compound & space group & method & remark & result \\
\hline
HfZrTiS3Se3 & R3 & CAM-B3LYP & - & median of the optical transition energies 7.205 eV \\
BaGeN$_{2}$ & I$\bar{4}$2d, #122 & r2SCAN50 & - & median of the optical transition energies 11.00 eV \\
Bi$_{3}$SbSeTe$_{5}$ & Pm, #6 & rev-vdW-DF2 & - & median of the optical transition energies 1.704 eV; enthalpy of mixing ΔH$_{mix}$ from the P2/m end members Sb$_{4}$SeTe$_{5}$ and Bi$_{4}$SeTe$_{5}$ 2.353 meV atom⁻¹ \\
In5Sb3S3 & Pmm2 & HSE06 & - & median of the optical transition energies 4.433 eV \\
SiSTe & P2$_{1}$/c, #14 & LDA & - & median of the optical transition energies 4.708 eV \\
Ge$_{6}$AsNO$_{8}$F$_{6}$ & R3, #146 & rev-vdW-DF2 & - & median of the optical transition energies 6.633 eV; harmonic mean of the directional hole effective masses 2.372 m0 \\
Al$_{5}$GaAsP$_{5}$ & R3, #146 & HSE06 & - & median of the optical transition energies 5.544 eV \\
InSb2O4Br & P4/mmm & PBEsol & - & median of the optical transition energies 5.343 eV \\
FeOsIn$_{6}$ & Pmn2$_{1}$, #31 & HSE06 & - & median of the optical transition energies 3.432 eV \\
Na$_{2}$LiBiO$_{4}$ & Fmmm, #69 & PBEsol & doubtful: it relaxed to a cell whose proportions differ from the given one's by over 8% & median of the optical transition energies 5.305 eV; enthalpy of mixing ΔH$_{mix}$ from the I4/mmm end members Li$_{3}$BiO$_{4}$ and Na$_{3}$BiO$_{4}$ 18.52 meV atom⁻¹ \\
Sc$_{4}$C$_{3}$ & I$\bar{4}$3d, #220 & PBEsol & - & median of the optical transition energies 2.499 eV \\
BaGa2B2O7 & R32 & PBEsol & - & median of the optical transition energies 10.61 eV \\
Si$_{2}$PN & P2/m, #10 & HSE06 & - & median of the optical transition energies 5.702 eV; enthalpy of mixing ΔH$_{mix}$ from the Pnnm end members SiN and SiP 259.9 meV atom⁻¹ \\
indium sulphide (In$_{2}$S$_{3}$) & Cc, #9 & r2SCAN & - & median of the optical transition energies 5.971 eV \\
orthorhombic bismuth metasilicate & Cmc2$_{1}$, #36 & HSE06 & - & median of the optical transition energies 8.378 eV \\
CsKOs$_{2}$F$_{12}$ & R$\bar{3}$m, #166 & PBEsol & doubtful: two programs disagree under PBEsol & median of the optical transition energies 9.695 eV \\
Cs$_{2}$NiBrCl$_{5}$ & I4mm, #107 & LAK & - & median of the optical transition energies 3.669 eV \\
CaH$_{4}$O$_{2}$BrCl & Cm, #8 & r2SCAN0 & - & median of the optical transition energies 11.92 eV \\
SbAsSSe$_{2}$ & Cm, #8 & HSE06+D3(BJ) & - & median of the optical transition energies 2.940 eV \\
B4C2SeS & I-4 & r2SCAN & - & median of the optical transition energies 7.362 eV; enthalpy of mixing ΔH$_{mix}$ from the I$\bar{4}$2d end members B$_{2}$CS and B$_{2}$CSe 14.48 meV atom⁻¹ \\
Mg$_{2}$Hg$_{3}$SSe$_{4}$ & Cm, #8 & M06-SX & - & median of the optical transition energies 5.292 eV \\
NaCuTiF$_{6}$ & P312, #149 & PBE0 & - & median of the optical transition energies 8.724 eV \\
CsNaGeF6 & C2 & PBEsol & - & median of the optical transition energies 13.90 eV \\
Cd4S3Te & Cm & evGW0@r2SCAN & - & median of the optical transition energies 6.048 eV \\